| formula | space group | theory | surface energy per unit area [J m-2] |
|---|---|---|---|
| Ba2GeAs2(110) slab | P21/c | r2SCAN | 0.52 |
| rhombohedral vanadium trioxide(0001) slab | - | r2SCAN | 1.56 |
| CdTi2O5(110) slab | Cmcm | r2SCAN | 0.84 |
| Sb2OSe2(001) slab | P4/nmm | r2SCAN+rVV10 | 0.25 |